Calculated properties

formula  symmetry  system  theory  remark  result
(111)-oriented polar orthorhombic HfO2 (space group Pca2_1) between short-circuited tungsten-terminated WN(0001) electrodes  -  single-domain film of 6 cation layers, sharp interfaces, WN (NiAs structure) strained to the film lattice, P relative to cubic fluorite  r²SCAN+rVV10  not checked against measurements; the electrode is strained by up to 5.0%  out-of-plane electric field in the film (negative if it opposes the polarization) 4.9 MV/cm
gaseous HfO2  -  name: hafnium dioxide  CCSD(T)//ωB97X-D3(BJ)  not checked against measurements  vertical ionization energy 9.16 eV; vertical electron affinity 2.00 eV; adiabatic electron affinity 2.10 eV; anion vertical detachment energy 2.15 eV
C2H4 adsorbed on the bare a-InGaZnO4 surface (a = amorphous)  -  0.86 intact molecules per nm²  r²SCAN+rVV10  one small patch, and a learned potential made the glass; a bond of the surface opens  deformation energy of the surface 3.25 eV; deformation energy of the adsorbate 3.69 eV; interaction energy of the deformed adsorbate and surface -8.30 eV; nonlocal dispersion term of the adsorption energy -0.16 eV; zero-point energy change on adsorption 0.13 eV; highest harmonic wavenumber of the adsorbate 3082 cm-1
gas-phase reaction AlMe2Br → AlMeBr + Me  -  -  ωB97M-V//PBE0-D3(BJ)  not checked against measurements  bond dissociation enthalpy at 298 K 352.9 kJ/mol; Gibbs energy of reaction at 298 K and 1 bar 308 kJ/mol; Gibbs energy of reaction at 500 K and 1 bar 276 kJ/mol; Gibbs energy of reaction at 700 K and 1 bar 245 kJ/mol
amorphous Al2O3 with 7.2 OH/nm²  -  Mo(CO)6 adsorbed on a full inhibitor layer of ethanethiol (bound by EtSH + OH* → C2H5S* + H2O; 4.5 per nm²), surface cell area 1.11 nm²  ωB97M-V//r²SCAN+rVV10  not checked against measurements; one patch of a glass that a learned potential made; the slab has a lower form  molecular adsorption energy (negative if bound) -0.55 eV
Ru  Fm-3m  Cr substituting for Ru at the (111) coherent twin boundary  DFT-r2SCAN  -  Bader charge of Cr (on the site nearest the fault plane) 0.86 e; distance from Cr to its nearest atom (on the site nearest the fault plane) 2.636 Å; Bader charge of Cr (far from the fault) 0.87 e; distance from Cr to its nearest atom (far from the fault) 2.681 Å; relaxation volume (far from the fault) -0.4 Å³
dissociative electron ionisation of an isolated CF3CHFCHF2 molecule giving neutral CHF2CHCF3, F⁺ and 2 outgoing electrons  -  parent molecule: 1,1,1,2,3,3-hexafluoropropane  ωB97M-V//ωB97X-D3(BJ)  -  thermochemical threshold energy at 0 K 22.13 eV
elementary step CH3CHCH2* + * → CH3CHCH* + H* on W(110)  -  -  harmonic transition-state theory on optB88-vdW//rev-vdW-DF2  the same calculation in rev-vdW-DF2 missed its lab check on barriers  log10 of the forward rate constant in s⁻¹ (200 °C) 11.0; log10 of the forward rate constant in s⁻¹ (300 °C) 11.4; log10 of the forward rate constant in s⁻¹ (400 °C) 11.7; log10 of the backward rate constant in s⁻¹ (300 °C, per site at unit coverages) 4.9; log10 of the reaction probability per collision from the gas (300 °C) 0.0
gaseous Si(NMe2)(OiPr)  -  name: (dimethylamido)(isopropoxo)silicon  ωB97M-V//ωB97X-D3(BJ)  not checked against measurements  adiabatic ionization energy 7.93 eV
a-InZnO (In:Zn = 1:1)  -  O atom (bonded to 2 In and 2 Zn; 3.00 Å from the defect) at interstitial H (charge -1; as H on metal; nearest metals Zn at 1.7 Å, In at 1.9 Å, Zn at 2.5 Å, Zn at 3.2 Å and In at 3.3 Å)  DFT-r2SCAN  not checked against measurements; a learned potential made the glass; usually not the lowest form at this charge; without the cell's charged background, about 0.2 eV higher per unit of positive charge; with the core hole its sign may differ  initial-state O 1s binding-energy shift (relative to its element's mean in the defect-free film) -0.06 eV; initial-state O 1s binding-energy shift (relative to the same atom without the defect) 0.01 eV
isolated gold adatom at a B step on Au(111)  -  -  transition-state theory on RPBE with r²SCAN+rVV10's prefactor  the same calculation in r2SCAN+rVV10 missed its lab check on barriers  rate per path of descending the step by a hop (25 °C) 3.5e+08 s⁻¹; rate per path of descending the step by a hop (100 °C) 1.9e+09 s⁻¹; rate per path of descending the step by a hop (250 °C) 1.3e+10 s⁻¹; rate per path of descending the step by a hop (400 °C) 3.7e+10 s⁻¹
TiAlN2  I41/amd  H at a vacancy trap on the Ti sublattice, H coordinated to 1 N, one Al atom shifted from its own site onto the Ti sublattice  DFT-r2SCAN  rough, from a coarse k-mesh  relaxation volume -2.6 Å³
slab model of the orthorhombic Pca21 Hf0.5Zr0.5O2 (101) surface (free-standing, 8 cation layers)  -  spontaneous polarization along c, Hf/Zr/Hf/Zr plane sequence, 2 OH⁻/37 Å² added to the + face, 2 H⁺/37 Å² to the − face  r²SCAN+rVV10  not checked against measurements; it may have no barrier to the lower form; sensitive to the arrangement of H; only metastable  vacuum level at the polarization's positive face minus that at its negative face 0.56 eV; change in ionisation energy from the bare film (from the bulk band edge, mean of both faces) -1.08 eV
a free-standing (001) film of 2 cation layers cut from α-PbO2-type (Pbcn) TiO2  -  indexed on a 4.5 × 5.5 × 4.9 Å cell, bare  r²SCAN+rVV10  not checked against measurements; the film left that phase as it relaxed, and what it became depends on the search  effective coordination number in cation layer 1 (counted from the surface, mean of both faces) 4.2
gaseous SiF3O⁻  -  singlet, anion of: trifluorosiloxy radical  ωB97X-D3(BJ)  -  Si-O distance 1.535 Å; Si-F distance (center to ligand) 1.627 Å; smallest F-Si-F angle 100 degrees; largest F-Si-F angle 101 degrees; F-Si-O angle 117 degrees
amorphous HfO2 with 6.7 OH/nm²  -  reaction [C5H7O2]* + HfCp2Me2 → Me* + [C5H7O2]Hf(C5H5)2Me* (HfCp2Me2 = bis(cyclopentadienyl)dimethylhafnium) at a full inhibitor layer of acetylacetone (enol) (bound by Hacac + OH* → C5H7O2* + H2O; 3.3 per nm²), surface cell area 1.19 nm², p = 10 Pa  transition-state theory on ωB97M-V//r²SCAN+rVV10  not checked against measurements; a higher saddle may lie on the way; a product has no bond to the surface, and might desorb; an unconfirmed saddle; one patch of a glass that a learned potential made; the product can fall back, so it assumes a further step that takes 1 s; with estimated vibrations  log10 of the net rate per site in s⁻¹, ignoring competing reactions (150 °C) -15.6; log10 of the net rate per site in s⁻¹, ignoring competing reactions (250 °C) -13.7; log10 of the net rate per site in s⁻¹, ignoring competing reactions (350 °C) -13.9